DFT results

[MACE-MPA-0 (machine-learned potential)] zinc-blende GaAs (space group F-43m), (110) surface, 22.0 Å film: E_surf = 0.57 J/m2 [observed: surface energy 0.73 J/m² (single crystal, (110) face, indentation bend fracture)]
[MACE-MPA-0 (machine-learned potential)] Al5NiPt2Ru2 (space group P4mm), (110) slab, 6.5-Å-thick slab: E_surf = 1.56 J/m2